Within DFT (r2SCAN), PtTe2 in P-3m1, No. 164 (-1% strain applied along the [11-20] axis) is found to have a lowest optical-branch frequency at the BZ center (negative for an imaginary mode) of 110.3 cm^-1.
Within DFT-PBEsol, In3PAsN in Imm2 is found to have a lowest optical-branch frequency at the BZ center (negative for an imaginary mode) of 44.80 cm^-1.
Within DFT (r2SCAN), ordered AgIn0.5Ga0.5F3 in C2/m, No. 12 (using the Ag2AuGaF6 cell parameters) is found to have a lowest optical-branch frequency at the BZ center (negative for an imaginary mode) of -30.21 cm^-1.
Within r2SCAN+D3(BJ), SnPtS3Se in Cm (+1% uniaxial strain along [001]) is found to have a lowest optical-branch frequency at the BZ center (negative for an imaginary mode) of 93.57 cm^-1.
Ba2CN2BrI in Cm, No. 8 (at a pressure of 1.5 GPa) was studied in DFT (r2SCAN), where its lowest optical-branch frequency at the BZ center (negative for an imaginary mode) equals 58.72 cm^-1, its average high-frequency dielectric constant equals 3.439 and its direction-averaged n(0) equals 1.854.
ZrPdCu4 in F-43m, No. 216 was studied in hybrid DFT (HSE06), where its lowest optical-branch frequency at the BZ center (negative for an imaginary mode) equals 99.11 cm^-1.
Within PET-OMat-S (machine-learned potential), Co2C in Pnnm, No. 58 is found to have a lowest optical-branch frequency at the BZ center (negative for an imaginary mode) of 123.4 cm^-1.
FrCsTiCl6 in F-43m, No. 216 was studied in DFT-PBEsol, where its lowest optical-branch frequency at the BZ center (negative for an imaginary mode) equals 43.32 cm^-1, its average high-frequency dielectric constant equals 3.302, its direction-averaged n(0) equals 1.817 and its signed birefringence (nε − nω) equals 0.000.